DFT results

HgZnSTe (P3m1), neutral Te vacancy (site 3 of 3), 36-atom cell / r2SCAN meta-GGA / average nearest-neighbor outward relaxation at the defect site -0.446 Å / maximum displacement of a host atom from its unrelaxed position 0.767 Å
NbCo5 (Cmmm) / r2SCAN meta-GGA / volume per atom 11.7 Å³/atom